crystal	space group	case	theory	remark	result
Co (cobalt)	P6₃/mmc	P bound to a monovacancy, FM spin configuration	PBEsol on rescaled RPBE geometries	not checked against measurements	log10 of the vacancies per host atom needed to trap half of the P (100 °C) -70.5; log10 of the vacancies per host atom needed to trap half of the P (400 °C) -39.2; log10 of the vacancies per host atom needed to trap half of the P (800 °C) -24.7
polar orthorhombic (Pca21) ZrO2 with Sc on 6.25% of the cation sites and Cl on 3.12% of the anion sites	-	stress-free, one quasi-random Zr30Sc2O62Cl2 cell, uniform polarization reversal with the polar and spacer layers swapping roles	r2SCAN+rVV10	not checked against measurements	switching barrier 63.4 meV per formula unit; energy of the reversed state relative to the start, with the dopants left in place 61.1 meV per formula unit; spontaneous polarization (half the charge switched along c) 43.3 μC/cm²
MoO₂(acac)2/N₂H₄ thermal ALD process for Mo on Mo(321)	-	doses: 10 Pa for 2 s then 100 Pa for 10 s, with 5 s purges, acac: acetylacetonate	a mean-field microkinetic model on RPBE//rev-vdW-DF2 (worse than guessing on published processes)	this model missed its lab check; every site acts as a step edge in the model; the precursor already loosens a ligand as it lands; the model has no sink for the precursor's carbon, so any that stays limits growth; saturation is unsure, as dense layers rebuild the surface; no growth of Mo, with solid C favoured; that may be false, as this functional puts deposition too far uphill	net Mo growth per cycle (200 °C) 0.00 atoms/nm²
α-cristobalite SiO₂(101) surface with 4.9 single silanol groups per nm²	-	band of the O-H stretch of hydrogen-bonded OH bonded to Si (the higher in wavenumber of 2 such; one mode per cell) at the reacting site after the step O-SiMe3* + SiH(NMe2)3 → O-SiH(NMe2)2* + SiMe3(NMe2) (earlier: SiMe3(NMe2) binds at O-H and loses NMe2 as HNMe2), supercell cross-section 1.6 nm²	rev-vdW-DF2	such values missed their lab check in r2SCAN+rVV10; the product may have lower forms	harmonic wavenumber 3363 cm-1
CH₃NH* → CH₃* + NH* on the Si-terminated HfSi(210) surface (b < c < a)	-	-	harmonic transition-state theory on r2SCAN+rVV10//rev-vdW-DF2	the same calculation in rev-vdW-DF2 missed its lab check on barriers	log10 of the forward rate constant in s⁻¹ (200 °C) 0.3; log10 of the forward rate constant in s⁻¹ (300 °C) 2.6; log10 of the forward rate constant in s⁻¹ (400 °C) 4.2; log10 of the backward rate constant in s⁻¹ (300 °C, per site at unit coverages) -5.9
β-silicon nitride	P6₃/m	substitutional rhodium on the silicon site, charge -1, spin 1, about C1 symmetry, nucleus: Si with 4 N at 1.66 to 1.75 Å, 3.11 Å from the atom with the most spin	hybrid DFT (HSE06)	the isotropic part lacks core polarization	principal ²⁹Si hyperfine value (smallest in size) -5.07 MHz; principal ²⁹Si hyperfine value (middle in size) -6.39 MHz; principal ²⁹Si hyperfine value (largest in size) -7.30 MHz
gas-phase conversion of Hf(CH₃O)₂(NH₂)₂ to Hf(CH₃O)(NH₂)₃ via protonolysis by NH₃ with release of CH₃OH	-	-	ωB97X-D3(BJ)	-	Hf-O distance (reacting bond in the first reactant) 1.93 Å; Hf-O Mayer bond order (reacting bond in the first reactant) 1.02; Hirshfeld charge on the Hf in the first reactant 0.82 e; H-N distance (reacting bond in the second reactant) 1.01 Å; H-N Mayer bond order (reacting bond in the second reactant) 1.00
wurtzite gallium nitride	P6₃mc	interstitial platinum, charge +1, spin 1/2, about C1 symmetry, nucleus: Ga with 4 N at 1.92 to 1.98 Å and 1 Pt at 2.65 Å, 2.65 Å from the atom with the most spin	hybrid DFT (HSE06)	the isotropic part lacks core polarization	isotropic ⁶⁹Ga hyperfine coupling a -21.7 MHz; axial ⁶⁹Ga hyperfine coupling b (A∥ = a + 2b) 0.55 MHz